DFT results

r2SCAN meta-GGA predicts that triclinic HgCd2ZnO4 (space group P1) has a G of 20 GPa and a Young's modulus of 56 GPa.

r2SCAN meta-GGA predicts that rhombohedral CoGaSn (space group R-3m) has an E_f of 0.01 eV atom⁻¹.

HSE06 hybrid DFT predicts that monoclinic Ag2Au4In3Ga3O12 (space group C2/m) has a computed band-gap energy of 1.31 eV.

r²SCAN+rVV10 predicts that tetragonal CsPd10Sn2Te4 (space group P4/mmm) has a mass per unit volume of 8.00 g/cm3, an E_compound − E_competing phases of 19 meV atom⁻¹, a cohesive energy per atom of 4.19 eV atom⁻¹ and a density of states at the Fermi energy of 0.44 per eV per atom.

r²SCAN+rVV10 predicts that tetragonal MgAl2GeAs4 (space group I-42m) has a net spin moment of 0.00 Bohr magnetons per atom.

HSE06 hybrid DFT predicts that tetragonal CuGaSiSe4 (space group I-4) has an average volume per atom of 23.0 Å3/atom.

r2SCAN meta-GGA predicts that Cs2LiTaS4 (space group C2) has a mass per unit volume of 3.69 g/cm3 and a cohesive energy per atom of 4.35 eV atom⁻¹.

HSE06 hybrid DFT gives monoclinic Ba2Sr3O(O2)4 (space group C2) a computed band-gap energy of 4.44 eV.